Relaxed structures from a DFT study of the ligand transfer F* + Al(C2H5)3 → C2H5* + AlF(C2H5)2, which hands C2H5 to a top Mg atom (originally bonded to 5 F) on MgF2(110)

They can include metastable forms and reference structures, such as a clean host or a free molecule. Learned potentials proposed many of the starting structures, and made any amorphous part.

A slab (1 Al, 6 C, 96 F, 15 H and 48 Mg atoms), relaxed in r2SCAN+rVV10 with the first 40 atoms held:
166
Lattice="13.0206 0 0 6.5103 12.1487 0 0 0 27.5" pbc="T T F"
F 0.002 -0.001 6
F 6.512 -0.001 6
F 6.512 3.036 6
F 13.023 3.036 6
F 6.512 6.074 6
F 13.022 6.073 6
F 6.512 9.111 6
F 13.022 9.111 6
Mg 6.51 1.518 7.135
Mg 13.02 1.518 7.135
Mg 6.51 4.555 7.135
Mg 13.02 4.555 7.135
Mg 6.51 7.592 7.135
Mg 13.02 7.592 7.135
Mg 6.51 10.629 7.135
Mg 13.02 10.629 7.135
F 2.028 1.517 7.167
F 4.482 1.518 7.162
F 8.538 1.517 7.167
F 10.992 1.518 7.162
F 4.481 4.555 7.162
F 8.538 4.554 7.167
F 10.992 4.554 7.162
F 15.048 4.555 7.167
F 4.481 7.592 7.162
F 8.538 7.591 7.167
F 10.992 7.591 7.162
F 15.048 7.592 7.167
F 8.538 10.629 7.167
F 10.992 10.629 7.162
F 15.048 10.629 7.167
F 17.503 10.629 7.162
Mg 3.255 -0.001 7.346
Mg 9.765 -0.001 7.346
Mg 3.255 3.036 7.346
Mg 9.765 3.036 7.346
Mg 3.255 6.074 7.346
Mg 9.765 6.073 7.346
Mg 9.765 9.11 7.346
Mg 16.275 9.111 7.346
F 6.506 0.005 8.544
F 13.016 0 8.545
F 6.505 3.037 8.548
F 13.015 3.036 8.547
F 6.506 6.07 8.54
F 6.505 9.109 8.543
F 13.015 9.11 8.549
F 13.017 6.074 8.55
F 3.272 0.014 9.264
F 9.766 0.002 9.259
F 3.272 3.036 9.273
F 9.766 3.036 9.26
F 3.27 6.066 9.271
F 9.768 6.071 9.259
F 9.778 9.109 9.255
F 16.284 9.102 9.26
Mg 0.004 -0.001 10.523
F 1.295 1.519 10.537
F 7.811 1.522 10.526
Mg 9.769 1.517 10.531
F 11.719 1.516 10.527
Mg 6.514 3.038 10.518
Mg 13.023 3.038 10.525
F 7.813 4.553 10.519
Mg 9.77 4.553 10.53
F 11.72 4.56 10.529
F 14.317 4.554 10.532
Mg 6.517 6.083 10.501
Mg 13.028 6.072 10.536
F 5.218 7.597 10.538
F 7.815 7.598 10.503
Mg 9.77 7.589 10.529
F 11.725 7.588 10.542
F 14.322 7.591 10.526
Mg 6.515 9.117 10.52
Mg 13.027 9.105 10.534
F 7.81 10.63 10.507
Mg 9.77 10.63 10.527
F 11.731 10.624 10.537
F 14.324 10.624 10.504
Mg 16.277 10.629 10.526
F 18.23 10.63 10.525
Mg 13.027 12.139 10.511
Mg 3.257 1.522 10.583
F 5.228 1.519 10.573
Mg 3.257 4.556 10.576
F 5.227 4.557 10.566
Mg 16.279 7.586 10.553
F 9.746 0.004 11.815
F 9.76 3.036 11.815
F 3.256 3.052 11.834
F 9.75 6.064 11.815
F 16.26 6.089 11.843
F 9.766 9.099 11.796
F 16.258 9.129 11.806
F 9.759 12.108 11.809
F 6.606 3.047 12.538
F 12.963 3.047 12.501
F 6.58 6.101 12.472
F 13.028 6.079 12.521
F 6.544 9.128 12.5
F 13.054 9.105 12.523
F 13.11 12.115 12.49
F 19.496 12.131 12.5
Mg 3.252 -0.001 13.75
Mg 9.758 0.002 13.728
F 2.006 1.501 13.704
F 4.541 1.496 13.653
Mg 9.805 3.037 13.725
Mg 9.769 6.072 13.729
Mg 9.792 9.11 13.704
Mg 16.293 9.114 13.715
Mg 6.508 1.484 13.806
Mg 3.278 3.009 13.803
F 4.53 4.554 13.783
Mg 6.517 4.612 13.807
Mg 3.267 6.066 13.8
F 4.525 7.615 13.786
F 10.991 1.505 13.911
Mg 13.035 1.515 13.88
F 15.057 4.541 13.87
F 10.998 4.564 13.918
Mg 13.047 4.552 13.92
Mg 6.534 7.624 13.888
F 8.556 7.598 13.907
F 11.008 7.582 13.9
Mg 13.043 7.587 13.946
Mg 6.523 10.636 13.922
F 8.547 10.602 13.897
F 11.018 10.621 13.857
Mg 13.028 10.619 13.932
F 15.054 10.634 13.945
F 17.509 10.643 13.903
F 8.522 1.555 13.951
F 8.532 4.52 13.95
F 15.072 7.61 13.951
F 6.474 0.043 15.033
F 13.052 3.018 15.044
F 6.557 6.074 15.004
F 0.052 0.015 15.05
F 6.232 3.069 15.092
F 13.042 6.061 15.073
F 6.491 9.113 15.058
F 13.004 9.113 15.079
H 4.163 0.26 15.742
H 4.331 6.373 15.701
H 2.473 2.64 15.751
H 2.347 0.301 15.955
H 2.905 5.322 16.121
C 3.314 0.704 16.286
C 3.352 2.25 16.29
C 3.779 5.871 16.504
Al 5.156 3.119 16.632
H 8.125 1.982 16.666
H 16.392 6.673 17.126
C 4.769 4.961 17.245
H 3.452 0.306 17.291
H 3.032 2.574 17.295
H 5.682 5.531 17.439
H 6.09 0.944 17.642
C 7.779 2.28 17.662
C 6.273 2.011 17.815
H 8.022 3.34 17.784
H 4.351 4.752 18.242
H 8.387 1.729 18.386
H 5.981 2.193 18.857

A slab (1 Al, 6 C, 96 F, 15 H and 48 Mg atoms), relaxed in r2SCAN+rVV10 with the first 40 atoms held:
166
Lattice="13.0206 0 0 6.5103 12.1487 0 0 0 27.5" pbc="T T F"
F 0.002 -0.001 6
F 6.512 -0.001 6
F 6.512 3.036 6
F 13.023 3.036 6
F 6.512 6.074 6
F 13.022 6.073 6
F 6.512 9.111 6
F 13.022 9.111 6
Mg 6.51 1.518 7.135
Mg 13.02 1.518 7.135
Mg 6.51 4.555 7.135
Mg 13.02 4.555 7.135
Mg 6.51 7.592 7.135
Mg 13.02 7.592 7.135
Mg 6.51 10.629 7.135
Mg 13.02 10.629 7.135
F 2.028 1.517 7.167
F 4.482 1.518 7.162
F 8.538 1.517 7.167
F 10.992 1.518 7.162
F 4.481 4.555 7.162
F 8.538 4.554 7.167
F 10.992 4.554 7.162
F 15.048 4.555 7.167
F 4.481 7.592 7.162
F 8.538 7.591 7.167
F 10.992 7.591 7.162
F 15.048 7.592 7.167
F 8.538 10.629 7.167
F 10.992 10.629 7.162
F 15.048 10.629 7.167
F 17.503 10.629 7.162
Mg 3.255 -0.001 7.346
Mg 9.765 -0.001 7.346
Mg 3.255 3.036 7.346
Mg 9.765 3.036 7.346
Mg 3.255 6.074 7.346
Mg 9.765 6.073 7.346
Mg 9.765 9.11 7.346
Mg 16.275 9.111 7.346
F 6.506 0.005 8.545
F 13.015 0 8.545
F 13.015 3.036 8.547
F 6.506 6.07 8.541
F 6.505 9.108 8.544
F 13.014 9.11 8.549
F 6.505 3.037 8.55
F 13.017 6.074 8.55
F 3.272 0.015 9.264
F 9.766 0.001 9.258
F 3.272 3.036 9.274
F 9.767 3.036 9.259
F 3.271 6.065 9.271
F 9.768 6.072 9.259
F 9.778 9.109 9.255
F 16.285 9.102 9.26
Mg 0.004 -0.001 10.522
F 1.296 1.519 10.537
F 7.812 1.523 10.526
Mg 9.769 1.517 10.528
F 11.719 1.517 10.526
Mg 6.515 3.038 10.522
Mg 13.023 3.038 10.523
F 7.813 4.552 10.521
Mg 9.77 4.555 10.528
F 11.72 4.56 10.529
F 14.317 4.554 10.532
Mg 6.517 6.082 10.503
Mg 13.029 6.072 10.535
F 5.219 7.596 10.54
F 7.815 7.597 10.505
Mg 9.77 7.589 10.53
F 11.725 7.588 10.543
F 14.322 7.591 10.525
Mg 6.515 9.117 10.52
Mg 13.027 9.105 10.533
F 7.811 10.63 10.507
Mg 9.771 10.631 10.526
F 11.732 10.624 10.539
F 14.324 10.625 10.504
Mg 16.277 10.629 10.525
F 18.23 10.63 10.525
Mg 13.028 12.14 10.513
Mg 3.258 1.524 10.587
F 5.229 1.52 10.576
Mg 3.257 4.555 10.578
F 5.228 4.557 10.569
Mg 16.279 7.585 10.552
F 9.744 0.006 11.814
F 9.758 3.036 11.811
F 3.258 3.053 11.839
F 9.749 6.063 11.815
F 16.262 6.088 11.842
F 9.765 9.1 11.796
F 16.258 9.129 11.804
F 9.761 12.107 11.807
F 6.61 3.048 12.549
F 12.96 3.048 12.499
F 6.583 6.097 12.476
F 13.026 6.081 12.52
F 6.547 9.128 12.5
F 13.053 9.104 12.522
F 13.116 12.12 12.492
F 19.494 12.129 12.498
Mg 3.253 0 13.746
Mg 9.757 0.002 13.726
F 2.004 1.499 13.691
F 4.544 1.495 13.654
Mg 9.808 3.038 13.716
Mg 9.769 6.073 13.728
Mg 9.792 9.112 13.704
Mg 16.294 9.114 13.714
Mg 6.51 1.484 13.817
Mg 3.277 3.007 13.817
F 4.532 4.554 13.792
Mg 6.517 4.611 13.816
Mg 3.268 6.067 13.798
F 4.526 7.616 13.779
F 10.992 1.505 13.904
Mg 13.035 1.515 13.873
F 15.056 4.544 13.865
F 10.999 4.564 13.915
Mg 13.048 4.553 13.917
Mg 6.534 7.623 13.887
F 8.556 7.598 13.908
F 11.008 7.583 13.9
Mg 13.043 7.587 13.947
F 15.072 7.611 13.949
Mg 6.523 10.636 13.921
F 8.547 10.604 13.899
F 11.018 10.622 13.857
Mg 13.029 10.618 13.928
F 15.055 10.635 13.945
F 17.509 10.644 13.902
F 8.525 1.558 13.97
F 8.534 4.519 13.961
F 0.049 0.017 15.048
F 6.475 0.037 15.033
F 13.052 3.017 15.04
F 6.557 6.076 15.007
F 6.238 3.067 15.119
F 13.041 6.06 15.072
F 6.489 9.112 15.057
F 13.004 9.114 15.079
H 4.137 0.286 15.745
H 2.403 2.651 15.739
H 4.318 6.403 15.696
H 2.321 0.313 15.95
H 2.881 5.363 16.109
C 3.282 0.732 16.278
C 3.302 2.28 16.255
C 3.759 5.903 16.494
Al 5.11 3.14 16.624
H 16.378 6.707 17.118
C 4.738 4.983 17.235
H 3.421 0.352 17.29
H 3.011 2.614 17.266
H 6.213 0.983 17.439
H 5.66 5.539 17.426
C 6.088 1.982 17.874
H 7.11 2.367 17.993
H 4.319 4.78 18.233
H 4.417 1.47 19.201
C 5.436 1.867 19.26
H 5.363 2.84 19.753
H 5.989 1.208 19.936

A slab (1 Al, 6 C, 96 F, 15 H and 48 Mg atoms), relaxed in r2SCAN+rVV10 with the first 40 atoms held:
166
Lattice="13.0206 0 0 6.5103 12.1487 0 0 0 27.5" pbc="T T F"
F 0.002 -0.001 6
F 6.512 -0.001 6
F 6.512 3.036 6
F 13.023 3.036 6
F 6.512 6.074 6
F 13.022 6.073 6
F 6.512 9.111 6
F 13.022 9.111 6
Mg 6.51 1.518 7.135
Mg 13.02 1.518 7.135
Mg 6.51 4.555 7.135
Mg 13.02 4.555 7.135
Mg 6.51 7.592 7.135
Mg 13.02 7.592 7.135
Mg 6.51 10.629 7.135
Mg 13.02 10.629 7.135
F 2.028 1.517 7.167
F 4.482 1.518 7.162
F 8.538 1.517 7.167
F 10.992 1.518 7.162
F 4.481 4.555 7.162
F 8.538 4.554 7.167
F 10.992 4.554 7.162
F 15.048 4.555 7.167
F 4.481 7.592 7.162
F 8.538 7.591 7.167
F 10.992 7.591 7.162
F 15.048 7.592 7.167
F 8.538 10.629 7.167
F 10.992 10.629 7.162
F 15.048 10.629 7.167
F 17.503 10.629 7.162
Mg 3.255 -0.001 7.346
Mg 9.765 -0.001 7.346
Mg 3.255 3.036 7.346
Mg 9.765 3.036 7.346
Mg 3.255 6.074 7.346
Mg 9.765 6.073 7.346
Mg 9.765 9.11 7.346
Mg 16.275 9.111 7.346
F 13.02 0.004 8.538
F 6.512 3.036 8.546
F 13.02 3.034 8.549
F 6.512 6.074 8.544
F 13.019 6.068 8.548
F 6.512 9.113 8.544
F 13.022 9.11 8.551
F 13.02 12.147 8.55
F 3.242 0.006 9.273
F 9.768 0.001 9.258
F 3.239 3.031 9.272
F 9.77 3.037 9.258
F 9.768 6.076 9.26
F 16.263 6.061 9.261
F 9.764 9.118 9.263
F 16.266 9.112 9.255
F 5.215 1.515 10.535
F 7.811 1.513 10.524
Mg 9.761 1.519 10.527
F 11.72 1.519 10.53
Mg 6.507 3.035 10.522
Mg 13.016 3.037 10.518
F 5.218 4.558 10.534
F 7.812 4.557 10.521
Mg 9.762 4.558 10.525
F 11.719 4.551 10.526
Mg 6.508 6.075 10.521
Mg 13.013 6.08 10.52
F 5.211 7.594 10.514
F 7.813 7.592 10.523
Mg 9.765 7.595 10.532
F 11.717 7.596 10.518
F 14.309 7.595 10.539
Mg 16.271 7.592 10.524
Mg 6.508 9.105 10.522
Mg 13.015 9.115 10.536
F 7.804 10.623 10.531
F 11.721 10.627 10.53
F 14.317 10.632 10.539
Mg 16.271 10.632 10.529
F 18.226 10.621 10.505
Mg 6.505 12.135 10.496
Mg 13.013 12.147 10.535
F 1.281 1.517 10.571
Mg 3.254 1.511 10.587
Mg 3.255 4.551 10.576
F 14.303 4.553 10.572
Mg 9.765 10.635 10.555
F 9.775 0.009 11.813
F 3.275 3.031 11.823
F 9.766 3.042 11.807
F 9.787 6.066 11.819
F 16.277 6.115 11.802
F 9.77 9.096 11.817
F 16.267 9.119 11.795
F 9.781 12.118 11.852
F 6.578 3.026 12.497
F 12.908 3.038 12.545
F 6.557 6.096 12.498
F 12.929 6.092 12.507
F 6.494 9.096 12.506
F 12.992 9.111 12.527
F 13.024 12.139 12.519
F 19.465 12.1 12.465
F 14.995 4.574 13.644
Mg 9.762 -0.001 13.725
F 1.973 1.528 13.666
Mg 9.719 3.038 13.71
F 4.515 4.587 13.679
Mg 3.258 6.073 13.74
Mg 9.78 6.072 13.731
Mg 9.743 9.116 13.729
Mg 16.24 9.106 13.703
Mg 3.228 0.017 13.824
Mg 13.007 1.455 13.766
Mg 3.254 3.068 13.79
Mg 13.036 4.571 13.839
F 4.479 1.528 13.854
Mg 6.486 1.517 13.915
F 8.533 1.509 13.922
F 10.994 1.563 13.922
Mg 6.501 4.561 13.871
F 8.542 4.573 13.906
F 4.471 7.617 13.89
Mg 6.497 7.584 13.925
F 8.534 7.579 13.918
Mg 13.011 7.593 13.939
F 15.021 7.592 13.868
Mg 6.476 10.595 13.899
F 8.491 10.62 13.862
Mg 12.995 10.632 13.947
F 15.031 10.638 13.904
F 17.478 10.614 13.889
F 11.012 4.507 13.988
F 10.987 7.59 13.952
F 10.966 10.618 13.958
F 12.888 0.015 14.991
F 6.481 3.057 15.034
F 6.456 6.055 15.05
F 6.495 0.012 15.071
F 13.388 2.931 15.117
F 13.055 6.02 15.053
F 6.507 9.105 15.067
F 13.038 9.103 15.081
H 4.184 3.48 15.706
H 15.325 5.72 15.746
H 1.858 0.086 15.764
H 3.471 0.856 16.026
H 4.107 5.803 16.006
C 3.258 3.773 16.222
C 3.166 5.312 16.295
C 2.44 0.749 16.413
Al 1.633 2.594 16.486
H 3.56 3.422 17.227
H 15.997 5.653 17.314
C 2.529 0.08 17.795
H 13.139 4.146 17.768
H 9.512 11.243 17.763
C 13.607 3.188 18.036
H 12.767 2.5 18.195
H 8.043 12.101 18.223
H 3.107 0.686 18.497
H 2.197 4.053 19.244
C 14.382 3.354 19.351
H 1.785 2.406 19.692
H 13.756 3.734 20.163

A slab (2 C, 95 F, 5 H and 48 Mg atoms), relaxed in r2SCAN+rVV10 with the first 40 atoms held:
150
Lattice="13.0206 0 0 6.5103 12.1487 0 0 0 27.5" pbc="T T F"
F 0.002 -0.001 6
F 6.512 -0.001 6
F 6.512 3.036 6
F 13.023 3.036 6
F 6.512 6.074 6
F 13.022 6.073 6
F 6.512 9.111 6
F 13.022 9.111 6
Mg 6.51 1.518 7.135
Mg 13.02 1.518 7.135
Mg 6.51 4.555 7.135
Mg 13.02 4.555 7.135
Mg 6.51 7.592 7.135
Mg 13.02 7.592 7.135
Mg 6.51 10.629 7.135
Mg 13.02 10.629 7.135
F 2.028 1.517 7.167
F 4.482 1.518 7.162
F 8.538 1.517 7.167
F 10.992 1.518 7.162
F 4.481 4.555 7.162
F 8.538 4.554 7.167
F 10.992 4.554 7.162
F 15.048 4.555 7.167
F 4.481 7.592 7.162
F 8.538 7.591 7.167
F 10.992 7.591 7.162
F 15.048 7.592 7.167
F 8.538 10.629 7.167
F 10.992 10.629 7.162
F 15.048 10.629 7.167
F 17.503 10.629 7.162
Mg 3.255 -0.001 7.346
Mg 9.765 -0.001 7.346
Mg 3.255 3.036 7.346
Mg 9.765 3.036 7.346
Mg 3.255 6.074 7.346
Mg 9.765 6.073 7.346
Mg 9.765 9.11 7.346
Mg 16.275 9.111 7.346
F 6.513 0.014 8.531
F 13.014 0.002 8.545
F 13.013 3.037 8.546
F 6.51 6.06 8.534
F 13.015 6.074 8.547
F 6.503 9.109 8.543
F 13.012 9.106 8.543
F 6.51 3.037 8.559
F 3.28 0.032 9.276
F 9.749 0.006 9.26
F 3.293 3.022 9.289
F 9.738 3.038 9.261
F 3.28 6.05 9.264
F 9.749 6.07 9.261
F 9.774 9.113 9.254
F 16.286 9.107 9.254
Mg 0.004 0.006 10.525
F 1.295 1.523 10.546
Mg 9.766 1.516 10.532
F 11.712 1.521 10.516
Mg 6.505 3.04 10.523
Mg 13.023 3.039 10.528
Mg 9.766 4.559 10.531
F 11.711 4.56 10.514
F 14.318 4.556 10.527
Mg 6.515 6.107 10.477
Mg 13.025 6.066 10.53
F 5.216 7.609 10.51
F 7.813 7.611 10.486
Mg 9.767 7.596 10.529
F 11.719 7.58 10.533
F 14.322 7.584 10.514
Mg 16.277 7.589 10.52
Mg 6.511 9.128 10.528
Mg 13.022 9.093 10.528
F 7.804 10.632 10.509
Mg 9.764 10.637 10.53
F 11.729 10.609 10.507
F 14.329 10.601 10.464
Mg 16.277 10.625 10.529
F 18.225 10.635 10.518
Mg 13.026 12.112 10.469
F 5.247 1.512 10.614
F 7.797 1.527 10.576
Mg 3.257 4.536 10.587
F 5.243 4.564 10.601
F 7.797 4.554 10.572
Mg 3.257 1.527 10.664
F 9.731 0 11.815
F 9.749 3.04 11.808
F 9.731 6.07 11.819
F 16.291 6.105 11.802
F 9.759 9.1 11.798
F 16.273 9.112 11.807
F 9.761 12.077 11.832
F 3.275 3.081 11.882
F 6.577 6.209 12.447
F 13.158 11.987 12.423
F 12.934 3.063 12.493
F 13.013 6.078 12.511
F 6.519 9.13 12.519
F 13.049 9.084 12.518
F 19.461 12.128 12.494
F 6.603 3.065 12.665
F 4.614 1.443 13.517
Mg 6.52 1.335 13.618
F 1.98 1.489 13.62
Mg 9.817 3.042 13.71
Mg 6.518 4.746 13.689
Mg 3.265 6.056 13.715
Mg 9.771 6.093 13.735
Mg 9.78 9.137 13.709
Mg 16.29 9.099 13.722
Mg 16.276 12.138 13.73
Mg 3.261 0.041 13.812
F 4.587 4.613 13.808
F 10.972 1.501 13.897
Mg 13.045 1.527 13.878
F 8.5 1.565 13.931
F 10.976 4.58 13.905
Mg 13.053 4.552 13.926
F 15.054 4.594 13.859
F 4.507 7.586 13.907
F 8.546 7.61 13.93
F 10.998 7.605 13.887
Mg 13.032 7.569 13.934
F 15.064 7.588 13.913
F 8.545 10.624 13.909
F 11.027 10.622 13.883
Mg 13.03 10.569 13.941
F 15.058 10.618 13.946
F 17.505 10.626 13.9
Mg 6.525 10.662 13.929
Mg 3.279 2.996 13.985
F 8.503 4.519 13.955
Mg 6.525 7.665 13.951
F 6.536 0.044 14.978
F 12.979 3.024 15.034
F 6.566 6.066 15.016
F 13.026 0.033 15.05
F 12.991 6.063 15.07
F 13.031 9.08 15.089
F 6.498 9.156 15.092
H 4.208 0.318 15.786
H 2.4 0.525 15.886
C 3.547 2.408 16.044
C 3.379 0.889 16.246
H 4.504 2.694 16.506
H 2.787 2.906 16.662
H 3.405 0.545 17.287

A molecule (1 Al, 4 C, 1 F and 10 H atoms), relaxed in r2SCAN+rVV10:
16
pbc="F F F"
F 0.675 0.758 -1.63
Al 0.092 0.108 -0.22
C 1.417 -0.502 1.072
C 2.882 -0.348 0.641
H 1.202 -1.55 1.318
H 1.243 0.032 2.016
H 3.092 -0.912 -0.27
H 3.575 -0.699 1.41
H 3.129 0.693 0.427
C -1.846 0.043 -0.026
C -2.648 0.589 -1.215
H -2.115 0.583 0.891
H -2.138 -0.995 0.182
H -2.4 1.632 -1.42
H -3.725 0.535 -1.043
H -2.435 0.033 -2.13

A slab (1 Al, 6 C, 96 F, 15 H and 48 Mg atoms), relaxed in r2SCAN+rVV10 with the first 40 atoms held:
166
Lattice="13.0206 0 0 6.5103 12.1487 0 0 0 27.5" pbc="T T F"
F 0.002 -0.001 6
F 6.512 -0.001 6
F 6.512 3.036 6
F 13.023 3.036 6
F 6.512 6.074 6
F 13.022 6.073 6
F 6.512 9.111 6
F 13.022 9.111 6
Mg 6.51 1.518 7.135
Mg 13.02 1.518 7.135
Mg 6.51 4.555 7.135
Mg 13.02 4.555 7.135
Mg 6.51 7.592 7.135
Mg 13.02 7.592 7.135
Mg 6.51 10.629 7.135
Mg 13.02 10.629 7.135
F 2.028 1.517 7.167
F 4.482 1.518 7.162
F 8.538 1.517 7.167
F 10.992 1.518 7.162
F 4.481 4.555 7.162
F 8.538 4.554 7.167
F 10.992 4.554 7.162
F 15.048 4.555 7.167
F 4.481 7.592 7.162
F 8.538 7.591 7.167
F 10.992 7.591 7.162
F 15.048 7.592 7.167
F 8.538 10.629 7.167
F 10.992 10.629 7.162
F 15.048 10.629 7.167
F 17.503 10.629 7.162
Mg 3.255 -0.001 7.346
Mg 9.765 -0.001 7.346
Mg 3.255 3.036 7.346
Mg 9.765 3.036 7.346
Mg 3.255 6.074 7.346
Mg 9.765 6.073 7.346
Mg 9.765 9.11 7.346
Mg 16.275 9.111 7.346
F 6.508 0.004 8.545
F 13.017 0 8.546
F 6.507 3.037 8.55
F 13.016 3.036 8.547
F 6.507 6.069 8.541
F 13.018 6.075 8.55
F 6.505 9.109 8.545
F 13.015 9.11 8.549
F 3.268 0.019 9.266
F 3.27 3.031 9.275
F 9.764 3.036 9.258
F 3.267 6.064 9.265
F 9.764 6.072 9.259
F 9.775 9.109 9.255
F 16.28 9.109 9.26
F 16.274 12.146 9.26
Mg 0.003 -0.001 10.523
F 1.295 1.52 10.542
F 7.811 1.522 10.527
Mg 9.769 1.515 10.527
F 11.719 1.517 10.525
Mg 6.515 3.037 10.521
Mg 13.022 3.039 10.526
F 7.81 4.554 10.527
Mg 9.769 4.554 10.528
F 11.72 4.56 10.526
F 14.318 4.556 10.529
Mg 6.513 6.083 10.503
Mg 13.027 6.072 10.534
F 5.213 7.596 10.526
F 7.811 7.597 10.511
Mg 9.768 7.589 10.53
F 11.724 7.586 10.541
F 14.321 7.593 10.524
Mg 16.276 7.591 10.534
Mg 6.51 9.115 10.525
Mg 13.022 9.106 10.532
F 7.807 10.626 10.515
Mg 9.768 10.633 10.525
F 11.731 10.626 10.533
F 14.324 10.621 10.512
Mg 16.277 10.627 10.535
F 18.229 10.63 10.524
Mg 13.027 12.139 10.514
Mg 3.256 1.527 10.599
F 5.227 1.521 10.576
Mg 3.257 4.549 10.567
F 5.226 4.554 10.561
F 9.745 0.004 11.817
F 9.761 3.032 11.807
F 9.749 6.063 11.813
F 16.266 6.094 11.818
F 9.769 9.103 11.792
F 16.277 9.114 11.817
F 9.762 12.107 11.809
F 3.252 3.066 11.852
F 6.603 3.047 12.545
F 12.967 3.056 12.501
F 6.547 6.105 12.475
F 13.037 6.076 12.519
F 6.507 9.116 12.508
F 13.043 9.106 12.52
F 13.112 12.119 12.493
F 19.489 12.128 12.498
F 4.543 1.498 13.647
Mg 3.251 0.004 13.749
Mg 9.755 -0.001 13.73
F 2.003 1.504 13.688
Mg 9.81 3.033 13.712
Mg 3.259 6.068 13.739
Mg 9.759 6.072 13.728
Mg 9.787 9.115 13.699
Mg 16.292 9.107 13.732
Mg 6.507 1.486 13.819
Mg 3.278 3.011 13.846
F 4.527 4.575 13.789
Mg 6.517 4.609 13.809
F 10.993 1.501 13.901
Mg 13.035 1.515 13.873
F 8.534 4.508 13.935
F 10.995 4.564 13.909
Mg 13.042 4.556 13.929
F 15.063 4.564 13.922
F 4.504 7.584 13.902
Mg 6.529 7.62 13.913
F 8.551 7.605 13.886
F 10.999 7.586 13.893
Mg 13.028 7.589 13.941
F 15.06 7.599 13.93
Mg 6.521 10.637 13.924
F 8.542 10.607 13.883
F 11.014 10.623 13.861
Mg 13.025 10.62 13.929
F 15.052 10.629 13.941
F 17.505 10.638 13.915
F 8.525 1.556 13.967
F 0.051 0.019 15.046
F 6.476 0.038 15.035
F 13.043 3.015 15.041
F 6.626 6.064 14.999
F 6.231 3.068 15.114
F 13.001 6.069 15.07
F 6.507 9.12 15.066
F 13.008 9.114 15.076
H 4.157 0.286 15.737
H 2.381 2.638 15.759
H 2.338 0.297 15.931
C 3.298 2.271 16.247
H 4.525 5.7 16.193
C 3.294 0.724 16.264
Al 5.088 3.177 16.614
C 4.703 5.064 17.072
H 3.427 0.34 17.276
H 3.03 2.598 17.266
H 6.7 5.855 17.444
H 6.238 1.067 17.505
H 3.742 5.039 17.608
C 6.052 2.067 17.916
C 5.747 5.753 17.964
H 7.049 2.498 18.078
H 5.441 6.755 18.276
H 5.928 5.173 18.873
H 4.347 1.485 19.166
C 5.333 1.952 19.268
H 5.167 2.932 19.723
H 5.888 1.352 19.995
